Within r²SCAN, SrRh2(SeO3)4 in P2/m is found to have a wavenumber ν̃ of the most intense IR line of 630 cm⁻¹, an infrared intensity IIR of the strongest IR-active phonon of 3545 km/mol, a total intensity of the IR-active modes of 12202 km/mol and an ωLO,max of 829 cm⁻¹.
orthorhombic WO(PO4) in #33 was studied in r²SCAN+U and HSE06, where its wavenumber ν̃ of the most intense IR line equals 1060 cm⁻¹, its infrared intensity IIR of the strongest IR-active phonon equals 2047 km/mol, its total intensity of the IR-active modes equals 11259 km/mol and its ωLO,max equals 1256 cm⁻¹.
Within r²SCAN, rhombohedral CaBi2PdO6 in #146 is found to have a wavenumber ν̃ of the most intense IR line of 477 cm⁻¹, an infrared intensity IIR of the strongest IR-active phonon of 1307 km/mol, a total intensity of the IR-active modes of 8472 km/mol and an ωLO,max of 650 cm⁻¹.
orthorhombic AgMgF3 in #62 was studied in r²SCAN, where its wavenumber ν̃ of the most intense IR line equals 286 cm⁻¹, its infrared intensity IIR of the strongest IR-active phonon equals 203 km/mol, its total intensity of the IR-active modes equals 1198 km/mol and its ωLO,max equals 565 cm⁻¹.